r2SCAN+U run on Nb3V5O20 in P4/n finished: mean atomic volume = 12.9 A^3/atom
r²SCAN run on ZrO(O2) in P21/m finished: mean atomic volume = 11.8 A^3/atom